glassy Ge–As–Sb–Se (27 at.% Ge, 9 at.% As, 11 at.% Sb and 53 at.% Se); r2SCAN+D3 (remark: a learned potential made the glass); formation energy per atom: -0.136 eV atom⁻¹
glassy Ge–Te–Se (5 at.% Ge, 45 at.% Te and 50 at.% Se); r2SCAN+rVV10 (remark: a learned potential made the glass); specific heat capacity in the harmonic approximation at 500 K: 0.245 J/(g K); specific heat capacity in the harmonic approximation at 600 K: 0.246 J/(g K)
glassy silicon magnesium oxynitride (Si₀.₈₈Mg₀.₁₂O₁.₁₀₂N₀.₅₁₉); HSE (remark: a learned potential made the glass); calculated band gap (tail states included): 4.351 eV
amorphous B70Al30 oxynitride with 32% N; r2SCAN+rVV10 (remark: a learned potential made the glass); optical dielectric constant: 2.82; zero-frequency dielectric constant: 5.64